Within r²SCAN, an O atom (neighbours Ga at 1.87 Å (which has 4 O), Zn at 1.94 Å (3 O), In at 2.11 Å (4 O); 2.48 Å from the defect) at an O vacancy holding one H (charge 0; as H on metal; the missing O was bonded to 2 In and 2 Zn; nearest metals Zn at 1.7 Å, Zn at 1.7 Å, In at 2.7 Å, Ga at 3.0 Å and In at 3.2 Å) in a-InGaZnO4 obtained at a quenching rate of 270 K ps⁻¹ (remark: a learned potential made the glass; the structure isn't a minimum in HSE06; it may ionize in a larger cell; this form is never the stable one in HSE06) is found to have an integrated s spin density within the atom's PAW sphere of 0.006 electrons and an on-site p spin magnetisation within the PAW radius of 0.063 electrons.